Computed values

According to r²SCAN on HSE06 geometries, a Ga–Mg defect pair (Ga_Al–Mg_Al) in theta-alumina (charge 0, spin 1/2, on the Al site with 4 O at a mean 1.77 Å and the Al site with 6 O at a mean 1.93 Å, about C1 symmetry, nucleus: O with 3 Al at 1.77 to 1.87 Å, 2.65 Å from the atom with the most spin) (remark: HSE06, which gave the structure, may spread the hole too far; in a test radical the isotropic part was over 25% off the all-electron value) has an isotropic ¹⁷O hyperfine coupling a of -10.7 MHz and an axial ¹⁷O hyperfine coupling b (A∥ = a + 2b) of -10.6 MHz.

According to rev-vdW-DF2, the dissociation of adsorbed AlH₂(CH₃) into adsorbed AlH₂ and CH₃ on the Al-terminated NiAl(100) surface (remark: this method puts whole depositions too far uphill) has a reaction energy (each species adsorbed separately) of -0.07 eV.

At the r²SCAN + transition-state theory with a kT/h prefactor level, Si dangling bond back-bonded to two Si and one O near the HfSiO₄/Si(001) interface (0.7 Å into the Si from interface 1, the upper (001) face of Si against HfSiO4, total charge +1, reaction: Si-H + H in a bond of the channel → bare Si + H2) (remark: one path at one site in one model; the reactants have a lower arrangement; the same calculation in HSE06 missed its lab check) shows a log10 of the zero-point-corrected forward rate per second (at 125 °C) of 2.4 and a log10 of the zero-point-corrected forward rate per second (at 400 °C) of 6.9.

At the PBEsol on HSE06 geometries level, a Cl–Ta defect pair (Cl_O–Ta_Zr) in monoclinic zirconia (P2₁/c) (charge 0, spin 1, on the O site with 3 Zr at a mean 2.09 Å, about C1 symmetry, nucleus: Zr with 7 O at 2.05 to 2.28 Å, 3.19 Å from the atom with the most spin) (remark: not checked against measurements; the sign means little, as η is near 1) shows a quadrupole coupling eQVzz/h of ⁹¹Zr of -10.0 MHz.

At the LDA + Landauer transport level, Mn solute at the Σ9 (221)[1-10] STGB in bcc Mo (on Mo sites, solute coverage 1.12 atoms/nm²) (remark: the same calculation in r2SCAN missed its lab check on pure metals' clean boundaries; what a magnetic solute adds depends strongly on the functional; the functionals differ on the solute's moment; may not be converged; its magnetic state is unsure) shows a specific resistance added to the clean boundary's of -0.027 fΩ m², a specific resistance of 0.803 fΩ m², a mean electron reflection probability of 50.2 % and a Landauer conductance per area of 0.6246 ×10¹⁵ S/m².

According to r²SCAN+rVV10, the reaction Sn-O + H2O → Sn-OH + H-O of one molecule with one Sn-O bond in amorphous ZnSnO3 (at one 2.29 Å bond picked for a low product, with the attacked Sn bonded to 6 O, and the leaving O to 2 Zn and 2 Sn at angles of 97°, 102° and 133° to the bond, with the molecule beside it, before it reacts) (remark: a learned potential made the glass) has a distance from the attacked Sn to the leaving O of 2.21 Å, a distance from the attacked Sn to the molecule's O of 2.50 Å, a distance from the molecule's O to the transferred H of 0.99 Å and a distance from the leaving O to the transferred H of 3.36 Å.

At the HSE level, a Zr–O defect pair (Zr_Si–Oᵢ) in low quartz (silica) (charge +1, spin 1/2, about C1 symmetry, nucleus: Zr with 6 O at 1.89 to 2.52 Å, part of the defect, 2.32 Å from the atom with the most spin) (remark: the isotropic part is numerically unsure by about 3 MHz; the isotropic part lacks core polarization) shows an isotropic ⁹¹Zr hyperfine coupling a of 2.78 MHz.

According to rev-vdW-DF2, SiH2CH3 adsorbed on Si-terminated CoSi2(111) precovered with 4.0 (Cp) per nm² (1.49 nm² cell) (remark: the layer has a lower arrangement that the search missed) has a net Bader charge on the adsorbate of -0.15 e, a work function change on adsorption of -0.06 eV and a highest harmonic wavenumber of the adsorbate of 3079 cm-1.